Crystal  Space group  Theory  Remark  ω_max(Γ) [cm-1]
RbBaBr3  Pmmn  MACE-MPA-0 (machine-learned potential)  without LO-TO splitting  126
HfZr2Cr2N5  No. 12  DFT (r2SCAN)  without LO-TO splitting  638
V2MnRu3  No. 123  DFT (r2SCAN)  not the ground state; without LO-TO splitting  309
PdCrO4  No. 65  PET-OMat-S (machine-learned potential)  without LO-TO splitting  669